First-principles data

reaction Ru(acac)3(g) → Ru(s) + 9/2 C2H4(g) + 6 CO(g) + 3/2 H2(g), acac: acetylacetonate
functional: r2SCAN+rVV10//rev-vdW-DF2
remark: this method missed its lab check, putting depositions too far uphill
electronic reaction energy ΔEr: 11.28 eV
reaction free energy at 200 °C with each gas at 1 bar: 2.01 eV
reaction free energy at 300 °C with each gas at 1 bar: 0.31 eV
reaction free energy at 400 °C with each gas at 1 bar: -1.37 eV

isolated Mo adatom at the A-type step (square microfacet) of Pd(111)
functional: r2SCAN+rVV10
remark: this method missed its lab check on barriers; the adatom is metastable, as it's lower once it enters or rearranges the surface; functionals disagree on its spin; the slab's magnetism may be an artefact
upper-terrace diffusion barrier (hopping): 0.058 eV
Ea for hopping along the step foot: 0.746 eV
interlayer hopping barrier Ea, upper step edge → lower terrace: 0.791 eV
Ehrlich-Schwoebel (ES) barrier, hopping mechanism, as descent saddle minus terrace saddle: 0.733 eV
Ea for step descent by exchange (initial state at the upper step edge): 0.161 eV
excess energy of the exchange-descent transition state over the terrace-diffusion transition state: 0.103 eV